crystal	space group	system	observed	theory	result
OsRuP4	P2/m	(110) surface, 12.6 Å film	-	BLYP	work function φ 4.64 eV
rhombohedral CsCrTe2	R3m	neutral vacant tellurium site (Va_Te) (site 1 of 2), 28-atom simulation cell	-	MVS	total spin moment m_s of the cell 23 μ_B; largest local spin magnetic moment μ_spin 3.781 μ_B
hexagonal YH3O3(0001) slab	-	film 7.0 angstroms in thickness	-	HSE06 hybrid DFT	film thickness (nucleus to nucleus) 6.843 Å; closest atom–atom distance 0.959 Å
CoPt	-	(10-10) film, about 9 Å thick, with Al for the outermost Pt	-	r2SCAN meta-GGA	magnetic moment per atom 1.06 μB/atom
tetragonal MgHf2Ir3	P4/mmm	-	-	r2SCAN meta-GGA	density of states N(E) averaged over approximately E_F ± 0.2 eV 0.382 states/eV per atom
tetragonal K3In2Br5(110) slab	I4/mmm	film 6.5 angstroms in thickness	-	HSEsol	calculated energy band gap 3.55 eV
zinc-blende InP	F-43m	(110) surface, 10.4 Å film	electron affinity = 4.38 eV (single crystal, (110) face, photoelectric threshold minus gap)	DFT (PBEsol)	conduction band minimum below the vacuum level 4.19 eV
monoclinic ordered Hf0.5Ti0.5Se2	P2/m	-	-	rev-vdW-DF2	density of states N(E) averaged over approximately E_F ± 0.4 eV 0.287 states/eV per atom; energy of mixing ΔE_mix (reference states: HfSe2 and TiSe2, both in space group P-3m1) 16.59 meV/atom